HSE06 predicts that amorphous InGaZnO4 (quenching rate = 3 K/ps) with one O atom replaced by F (oxygen site, original nearest neighbors: Ga 1.87 Å, Zn 2.06 Å, In 2.12 Å) (remark: a learned potential made the glass; not checked against measurements; one site in one model; includes a lasting rearrangement of the glass) has a reaction energy of filling the O vacancy (negative if favourable) (from ½F2, charge 0 when empty and +1 when filled, Fermi level at the conduction band minimum) of -4.54 eV and a reaction energy of filling the O vacancy (negative if favourable) (from ½F2, charge +2 when empty and +1 when filled, Fermi level at the conduction band minimum) of -4.72 eV.